crystal; case; functional; remark; mean ICOHP of the intact Ir–Ir back bonds before modification, for surface Ir bonded to 1 Br of the added atoms [eV]; final-state average ICOHP of the unbroken back bonds to Ir of surface Ir atoms having 1 added Br neighbours [eV]
Br-covered Ir(111) at a coverage of 3.9 Br atoms/nm², starting from the clean surface; 0.76 nm² supercell; r2SCAN+rVV10; from a provisional projection; -1.53; -1.47